Q: What does HSE06 give for a vacant oxygen site complexed with zirconium-site niobium in monoclinic zirconium oxide (charge 0, spin 1/2, on the O site with 4 Zr at a mean 2.21 Å, about C1 symmetry, nucleus: Zr with 7 O at 2.05 to 2.28 Å, 3.41 Å from the atom with the most spin) (remark: hardly checked against measurements for such a metal; the isotropic part is numerically unsure by about 3 MHz; the isotropic part lacks core polarization)?
A: The A(⁹¹Zr) principal value (smallest in magnitude) is -8.18 MHz, the intermediate-magnitude principal value of the ⁹¹Zr hyperfine tensor is -9.00 MHz and the ⁹¹Zr hyperfine interaction tensor eigenvalue of greatest magnitude is -9.82 MHz.